DFT results

At the r2SCAN+rVV10 level, the etch step (*N)2(*NH)SiCl + HF(g) + HF(g) → (*N)(*NH)SiClF + *NH + HF(g) (HF breaking the Si-N back bond (to *N), with a second HF as the proton's relay) on β-Si3N4(0001) with 6.0 Cl and 6.0 NH per nm² (1.50 nm² cell) (remark: the saddle covers only a later part of the step; charges from the smooth valence density) shows a Bader charge of the reacting N atom at the transition state of -1.99 e and a Bader charge of the reacting Si atom at the transition state of 3.07 e.